Simulation summary

Crystal  Space group  Method  Density of electronic states g(E) within roughly 0.2 eV on either side of the Fermi level [states/eV per atom]
ordered Ta0.2Nb0.8N  Cm  rSCAN  0.067